Computed values

r2SCAN with a full core hole run on amorphous InGaZnO4 of low density (4.75 g/cm³), O atom (neighbours Zn at 1.85 Å (which has 3 O), Zn at 1.91 Å (4 O), In at 2.08 Å (6 O)), defect-free, quenched sample 2, 1 eV broadening, energy scale calibrated to ZnO's measured peak (remark: such values missed their lab check; a learned potential made the glass) finished: oxygen K-edge XAS onset (0.25 Mb cross-section threshold) = 531.31 eV, intensity-weighted mean energy of the O K-edge absorption (528–548 eV) = 538.43 eV, O K-edge XAS peak position (1st of 2 peaks) = 535.1 eV, energy of the 2nd of 2 peaks in the O K-edge XANES = 540.5 eV